First-principles data

Calculations on the (1 2 1) facet of Zr2NbGe2 (Immm, orthorhombic) with r2SCAN yield a workfunction of 3.95 eV. With r2SCAN, we obtain for the (5 1 -3) facet of La2BC (C2/m, monoclinic) a workfunction of 2.40 eV.